LDA predicts that lead tetrafluoride [#139] (+1.5% biaxial strain in (001), no Poisson relaxation) has a strain energy per atom of 4.735 meV/atom and an average of the two in-plane principal stresses (tension taken as positive) of 3.679 GPa.
MACE-MPA-0 (machine-learned potential) predicts that Mg2O7SrTi2 [#44] (uniaxial [100] strain of -1%) has a strain energy per atom of 0.635 meV/atom and a uniaxial normal stress (compression negative) of -1.742 GPa.
GGA-PBEsol predicts that ordered Mg0.5Zn0.5O [#59] (+1.5% equibiaxial strain in (100)) has a strain energy per atom of 3.918 meV/atom and an average of the two in-plane principal stresses (tension taken as positive) of 4.974 GPa.
rVV10 gives monoclinic arsenic telluride (uniaxial [001] strain of -1.5%) a strain energy per atom of 0.724 meV/atom and a uniaxial normal stress (compression negative) of -0.508 GPa.
GGA-PBEsol gives Cu2HgSSe3Ti [#8] (+4.5% [001]/[010] shear strain) a strain energy per atom of 1.739 meV/atom and a shear stress of 0.575 GPa.
PET-OMat-S (machine-learned potential) gives Ti2Pd2GeSi [R3m] (+2.4% biaxial strain in the (0001) plane) a strain energy per atom of 15.89 meV/atom and an average of the two in-plane principal stresses (tension taken as positive) of 5.820 GPa.
MACE-MPA-0 (machine-learned potential) gives CdMgS5Zn3 [#160] (uniaxial [1-100] strain of -2%) a strain energy per atom of 1.844 meV/atom and a uniaxial normal stress (compression negative) of -1.322 GPa.
GGA-PBEsol gives AcClS [#216] (-1% equibiaxial strain in (111)) a strain energy per atom of 1.439 meV/atom and an average of the two in-plane principal stresses (tension taken as positive) of -0.779 GPa.
r²SCAN gives B2NP [Pmc21] (+3.6% biaxial strain in the (001) plane, other dimensions held) a strain energy per atom of 40.72 meV/atom and an average of the two in-plane principal stresses (tension taken as positive) of 19.57 GPa.
MACE-MPA-0 (machine-learned potential) gives K2NiF4-type dicalcium silicate (+1.5% [001]/[100] shear strain) a strain energy per atom of 0.874 meV/atom and a shear stress of 1.698 GPa.
PET-OMat-S (machine-learned potential) gives In4Sn [#12] (-1.5% equibiaxial strain in (001)) a strain energy per atom of 1.912 meV/atom and an average of the two in-plane principal stresses (tension taken as positive) of -0.760 GPa.
PET-MAD-S 1.6 (machine-learned potential) gives CdHg5S2Se4 [P1] (-0.5% biaxial strain in the (001) plane) a strain energy per atom of 0.243 meV/atom and an average of the two in-plane principal stresses (tension taken as positive) of -0.307 GPa.